- C8H16Cl2CuHg2N8 (P-1, #2): r²SCAN+rVV10 opposite-spin valence band edge below the VBM 1.05 eV, CBM offset between the two spin channels 1.11 eV
- EuUO3 (Pnma): r²SCAN+U opposite-spin valence band edge below the VBM 3.68 eV, CBM offset between the two spin channels 1.06 eV
- RbCmP4O12 (C2/c, #15): DFT (r2SCAN) opposite-spin valence band edge below the VBM 0.64 eV, CBM offset between the two spin channels 0.59 eV
- V2OF5 (P1, #1): r²SCAN+U opposite-spin valence band edge below the VBM 2.79 eV, CBM offset between the two spin channels 1.08 eV
- Cs2TaNiSe4 (C2/c): r²SCAN+rVV10 opposite-spin valence band edge below the VBM 0.31 eV, CBM offset between the two spin channels 1.05 eV
- RbEu(SO4)2 (C2/c): DFT (r2SCAN) opposite-spin valence band edge below the VBM 0.05 eV, CBM offset between the two spin channels 3.99 eV
- Gd2MnCrO6 (P21/c, #14): r²SCAN+U opposite-spin valence band edge below the VBM 1.55 eV, CBM offset between the two spin channels 1.63 eV
- Rb6NpO6 (R-3): r²SCAN+U opposite-spin valence band edge below the VBM 0.11 eV, CBM offset between the two spin channels 0.00 eV